DFT results

Crystal & System & Functional & Remark & Initial-state O 1s core-level binding energy shift relative to the O average in the defect-free film [eV] & Defect-induced initial-state shift in the O 1s binding energy of the same atom [eV] \\
\hline
amorphous InGaZnO4 (cooled at 270 K/ps) & O atom (bonded to 1 In and 2 Ga; 3.90 Å from the defect) at interstitial H (charge +1; as a hydroxyl; nearest metals Ga at 2.5 Å, Zn at 2.5 Å, Ga at 2.7 Å, Ga at 3.4 Å and In at 3.4 Å) & r²SCAN & not checked against measurements; a learned potential made the glass; without the cell's charged background, about 0.2 eV higher per unit of positive charge; with the core hole its sign may differ & 0.21 & 0.18 \\